Computed values

La on Hf's site in a stack of monoclinic HfO$_2$(010) between TiN(001) electrodes with 7.5 more O per nm², in monoclinic HfO$_2$, 10.8 Å from the outermost electrode layer at interface 2, site with 7 O nearest neighbours, areal density 9.4×10¹³ cm⁻² / LAK (remark: one site in one model) / charge state at the electrode's Fermi level: -1 e / number of Bader electrons that the electrode gains from the defect: -0.32 / Bader charge of the La atom: 2.17 e
La_Si substitution in amorphous HfO$_2$ and amorphous SiO$_2$ stacked between TiN(001) electrodes with 1.7 more O atoms per nm², 9.6 Å from the electrode's outer plane at interface 2 (with the amorphous SiO2) and 1.2 Å from the boundary between the oxides, in the amorphous SiO2, at a site bonded to 4 O, 8.6×10¹³ per cm² / DFT-r2SCAN (remark: one site in one model; the defect moves or rebonds away from this site) / charge state at the electrode's Fermi level: -1 e / number of Bader electrons that the electrode gains from the defect: -0.43 / Bader charge of the La atom: 2.21 e / length of the La atom's shortest bond, to O: 2.120 Å